DFT results

DFT (PBEsol) gives Cr1 Mo2 N1 Pd1 (P4/mmm) a density of states N(E) averaged over approximately EF ± 0.4 eV of 0.983 states/eV per atom, an electron spin polarization in an energy window around EF of 0.60 % and a maximum site-projected spin moment of 0.554 Bohr magnetons. DFT (LDA) gives Ir1 Ti2(100) surface (I4/mmm) (t_film = 4.6 Å) an E_vac − EF of 3.6 eV. DD-r2SCANH gives a gallium substitutional on magnesium (site 2 of 2) in Mg2 O6 W1 Zn1 (R3) (1-in-8 replacement) a calculated widest DOS gap near the Fermi level EF of 3.904 eV, a calculated electronic gap between occupied and empty levels of 0.939 eV, a cell spin magnetic moment of 1 Bohr magnetons and a maximum site-projected spin moment of 0.174 Bohr magnetons. DFT (r2SCAN) gives Fe5 Pd2 Pt3 (P4/mmm) a bulk modulus of 200 GPa. DFT (PBEsol) predicts that Cl substituting for Te in CuSbTe (P213) (1 in 8) has a density of states N(E) averaged over approximately EF ± 0.4 eV of 0.497 states/eV per atom. DFT (r2SCAN) predicts that a phosphorus substitutional on nitrogen in N4 Y1 Zr4 (I4/m) (1-in-16 replacement) has a density of states N(E) averaged over approximately EF ± 0.4 eV of 0.336 states/eV per atom. DFT (r2SCAN) gives a carbon substitutional on oxygen in Ca3 O1 Si1 (Imma) (1-in-6 replacement) a substitution energy of 8.3 eV. hybrid DFT (HSE06) predicts that the (110) surface of Cs2SrZn2Se4 (C2/m) (12.2 Å film) has a mean NN distance of 2.731 Å, a slab thickness between the outermost nuclei of 12.20 Å and a separation of the closest pair of atoms of 2.303 Å. DFT (PBEsol) predicts that the neutral magnesium vacancy (site 1 of 3) in Mg5 Ni1 O6 (C2/m) (36 atoms per supercell) (remark: doubtful: the cell isn't fully relaxed) has a cell spin magnetic moment of 4 Bohr magnetons and a maximum site-projected spin moment of 1.220 Bohr magnetons. DFT (r2SCAN) gives the neutral scandium vacancy in Pd5 S1 Sc1 (P4/mmm) (28 atoms per supercell) a density of states N(E) averaged over approximately EF ± 0.4 eV of 0.418 states/eV per atom. DFT (PBEsol) predicts that a chromium substitutional on nickel in B2 nickel monoaluminide (12.5% Cr doping) has a cell parameter a of 2.874 Å, a mean dopant-site bond length (CN = 8) of 2.498 Å and an atomic volume change ΔΩ/Ω0 of 1.170 %. DFT (r2SCAN) predicts that In2 Ir1 O6 (Pnnm) has a density of states N(E) averaged over approximately EF ± 0.4 eV of 0.532 states/eV per atom. DFT (r2SCAN) gives a neutral In vacancy (site 2 of 2) in YSc2In3N6 (P4/mmm) (48-atom cell) (remark: doubtful: the moment doesn't fit the electron count, so bands are partly filled on this k-mesh) a cell spin magnetic moment of 2.562 Bohr magnetons and a maximum site-projected spin moment of 0.281 Bohr magnetons. r2SCAN+D3(BJ) gives a 2D slab of S10 Sn3 V2 (C2/m) (thickness 1 layer) an IP of 6.5 eV. r2SCAN+D3(BJ) predicts that C8 La1(10-11) surface (P6/mmm) (t_film = 12.7 Å) has a density of states N(E) averaged over approximately EF ± 0.2 eV of 0.166 states/eV per atom. DFT (LDA) predicts that SnSi3C2Ge2 (P3m1) has a density of states N(E) averaged over approximately EF ± 0.4 eV of 0.129 states/eV per atom. DFT (PBEsol) predicts that the neutral hydrogen vacancy (site 1 of 2) in Ac1 Fe1 H6 Na1 (P3m1) (27 atoms per supercell) has a cell spin magnetic moment of 1 Bohr magnetons and a maximum site-projected spin moment of 0.463 Bohr magnetons. PBEsol+SOC gives Ni8 Sb1(001) surface (I4/mmm) (t_film = 3.6 Å) a density of states N(E) averaged over approximately EF ± 0.2 eV of 1.725 states/eV per atom, a maximum site-projected spin moment of 0.561 Bohr magnetons and a maximum absolute local orbital moment of 0.054 Bohr magnetons. hybrid DFT (HSE06) predicts that Ca6 S5(010) surface (C2/m) (t_film = 6.0 Å) has an electron affinity χ of 2.3 eV. MACE-MPA-0 (machine-learned potential) predicts that Nb3 Ta2 Te4 (Cm) has a bulk modulus of 88 GPa. DFT (r2SCAN) predicts that Al2 Ru3 Ta1 Ti4(110) surface (P4mm) (t_film = 4.3 Å) has a mean NN distance of 2.510 Å, a slab thickness between the outermost nuclei of 3.191 Å and a separation of the closest pair of atoms of 2.425 Å. optPBE-vdW predicts that Sc5CuZn4 (P4/mmm) has a density of states N(E) averaged over approximately EF ± 0.2 eV of 0.939 states/eV per atom. MS0 gives Ba2SrMg (P4/mmm) (remark: doubtful: it includes the strain energy of another functional's geometry) an E_f of 0.0 eV per atom. DFT (PBEsol) predicts that a thin (100)-oriented layer of Te2 Y1 (thickness of about 11 Å, with substitution of the outermost Te by Se) (remark: doubtful) has a density of states N(E) averaged over approximately EF ± 0.2 eV of 0.389 states/eV per atom.